Computed values

[HSE06] hafnium(IV) oxide (HfO2) (space group No. 29), La_Hf–Ta_Hf, q = +1, S = 1/2, approximately C1 symmetry (remark: a lower, rearranged state exists; the electron may be partly the host's own): total net spin on hafnium atoms = -0.02 electrons, total net spin on lanthanum atoms = 0.03 electrons, total net spin on oxygen atoms = 0.99 electrons, total net spin on tantalum atoms = 0.00 electrons